RaSbO₂Cl (Cmcm, No. 63)
functional: r2SCAN + SOC
hole-band spin splitting: 0.00 meV
spin-splitting coefficient αVB: 0.00 eV Å
CB spin splitting: 0.00 meV
conduction-band spin-splitting coefficient α: 0.00 eV Å

Ga₂NiHo (Cmcm, No. 63)
functional: DFT-r2SCAN
hyperbolic spectral bandwidth Δ(ħω): 0.00 eV
mean ε2 over 800–2500 nm (interband only, no Drude term): 26

Fe₇Ge (I4/mmm, No. 139)
functional: DFT-r2SCAN
absorptive part of the interband relative permittivity at 3 eV: 13
absorptive part of the interband relative permittivity at 5 eV: 6.3

HfBiTe (R-3m, No. 166)
functional: r2SCAN+rVV10
N(EF) with SOC: 0.46 per eV per atom

Ca2Pd4AlGe3 (P-4m2)
functional: DFT-r2SCAN
Bader partial charge averaged over Ca sites: 1.44 e
Bader partial charge averaged over Pd sites: -1.05 e
Bader partial charge averaged over Al sites: 1.59 e
Bader partial charge averaged over Ge sites: -0.08 e

GaK (Pnma, No. 62)
functional: DFT-r2SCAN
Bader partial charge averaged over K sites: 0.72 e
Bader partial charge averaged over Ga sites: -0.72 e

Pt₃RhSr₂ (R-3m, No. 166)
functional: DFT-r2SCAN
remark: metallic, and in good metals electrons carry most of the heat
Pugh's ratio B/G: 2.16
compressional wave velocity: 4.16 km s⁻¹
sound velocity vT (shear mode): 2.23 km s⁻¹
vm: 2.49 km s⁻¹
Debye temperature θD: 274 K
κL,min: 0.66 W m⁻¹ K⁻¹

Na4Sc3CrTe8 (R-3m)
functional: r2SCAN+rVV10
me* (DOS): 0.91 m_e
NC (300 K): 2.2e+19 cm⁻³
energy separation to the next conduction band of the same spin: 0.35 eV
mh: 0.44 m_e
hole density-of-states effective mass: 1.0 m_e
VB effective density of states at room temperature: 2.5e+19 cm⁻³